{"formula": "MgAl₂O₄ spinel", "sg": "Fd3̄m, no. 227", "case": "Pb_Mg", "xc": "DFT-r2SCAN", "nearest-neighbor Pb-O distance (charge state +2) [Å]": 2.01, "magnitude of the Pb displacement from its lattice site for defect charge +2 [Å]": 0.01}
{"formula": "Si(111), with one CH3 on each top Si atom", "case": "Xe atom (no bond to the surface) of reacted XeF2 (split into Xe (with no bond to the surface), CH3F (with CH3 from the slab, with no bond to the surface) and F (on Si)), coverage 0.87 per nm²", "xc": "r2SCAN on r2SCAN+rVV10 geometries", "remark": "other products may be lower", "ground-state partial charge on Xe from Bader analysis [e]": 0.01, "Xe Bader charge (core-hole state, incl. hole charge) [e]": 0.97, "core-hole-induced increase in the adsorbate's Bader electron count (overestimates CT)": 0.05}
{"formula": "gaseous SiCl2(NEtMe)", "case": "name: dichloro(ethylmethylamido)silicon", "xc": "binary-encounter-Bethe (BEB) theory on G0W0 levels//ωB97X-D3(BJ)", "remark": "this method missed its lab check", "maximum total electron ionization cross section σ_max [Å²]": 21.1}
{"formula": "non-crystalline In–Ga–Zn oxide with [In]:[Ga]:[Zn] = 3:1:1", "case": "O atom (bonded to 2 In and 1 Ga; 3.90 Å from the defect) at an O vacancy (charge 0; the missing O was bonded to 2 In and 2 Zn; nearest metals Zn at 1.4 Å, Zn at 1.5 Å, In at 2.4 Å, In at 2.6 Å and Zn at 3.6 Å)", "xc": "LAK on r2SCAN geometries", "remark": "such values missed their lab check; a learned potential made the glass", "oxygen-17 quadrupolar coupling C_Q [MHz]": 5.66}
{"formula": "non-crystalline Ga₂O₃", "case": "O atom (bonded to 3 Ga; 2.44 Å from the defect) at interstitial H (charge -1; as H on metal; nearest metals Ga at 1.6 Å, Ga at 1.9 Å, Ga at 2.9 Å, Ga at 3.0 Å and Ga at 3.4 Å)", "xc": "LAK on r2SCAN geometries", "remark": "such values missed their lab check; a learned potential made the glass; usually not the lowest form at this charge; includes a lasting rearrangement of the glass", "oxygen-17 quadrupolar coupling C_Q [MHz]": 6.00}
{"formula": "B adatom defect in free-standing monolayer MoSe₂ (2H phase)", "xc": "dielectric-dependent range-separated hybrid r2SCAN", "remark": "the same atoms are lower as another defect; such values missed their lab check", "(2+/1+) CTL above the VBM [eV]": -0.16, "(2+/1+) CTL below the CBM [eV]": 2.59, "ε(+2/+1) vs. vacuum [eV]": -6.14, "(1+/0) CTL above the VBM [eV]": 1.17, "(1+/0) CTL below the CBM [eV]": 1.27, "ε(+1/0) vs. vacuum [eV]": -4.82}
{"formula": "a 3-atom Ni cluster on W(110), with half a layer of O in threefold hollows (2×1)", "case": "lowest form found, unreacted with the surface", "xc": "RPBE", "remark": "the same calculation in r2SCAN+rVV10 missed its lab check; a much lower form may have been missed; a cluster reacted with the surface in this method; the heaped form may be barely stable, or a saddle", "energy gain per atom on clustering of isolated adatoms (positive if clustering is favourable) [eV]": 0.15, "ΔE for detaching one adatom to infinite separation on the surface [eV]": 0.28, "excess energy per atom relative to the bulk metal [eV]": 0.57, "binding energy per atom relative to free atoms (positive = bound) [eV]": 3.57}
{"formula": "Al/Ru(0001) (single adatom, 3% biaxial compression)", "xc": "RPBE", "remark": "not checked against measurements", "lowest hopping diffusion barrier [eV]": 0.121}